First-principles data

crystal, space group, case, theory, defect formation enthalpy with the Fermi energy at midgap [eV]
CdAg2SiTe2Se2, C2, "Se_{Te}, in the growth that favours it most", r2SCAN+rVV10 with HSE06 band edges, 0.07
TiAs2O7, C2/c, "Ti_{As}, in the growth that favours it most", r2SCAN with HSE06 band edges, 1.49